At the PBEsol level, the (100) facet of As₂Mo (C2/m) (7.9 Å thick) shows a work function of 4.57 eV.
According to PBEsol, the (001) surface of ZrPtSi (Pnma) (11.3 Å film) has a work function of 3.95 eV.
At the WC level, the (11-20) surface of NbVC (P3m1) (6.0 Å film) shows a work function of 2.99 eV.
At the r2SCAN level, the (110) surface of HgZnO2 (Cmmm) (18.3 Å film) shows a work function of 5.84 eV.